At the r2SCAN meta-GGA level, an In atom (neighbours O at 2.11, 2.14, 2.18 and 2.24 Å; H at 1.85 Å; nearest metal Zn at 2.82 Å; 1.85 Å from the defect) at an O vacancy holding one H (charge 0; as H on metal; the missing O was bonded to 2 In and 1 Ga; nearest metals In at 1.7 Å, In at 2.1 Å, Ga at 2.9 Å, Zn at 3.0 Å and Ga at 3.1 Å) in low-density a-InGaZnO₄ (ρ = 5.53 g/cm³) (remark: a learned potential made the glass; it may ionize in a larger cell; this form is never the stable one in HSE06) shows a site-projected s spin magnetisation (PAW sphere) of 0.000 electrons, an α minus β p-electron population in the atom's PAW sphere of 0.019 electrons and a net spin of d character in the atom's projector augmented-wave sphere of 0.013 electrons.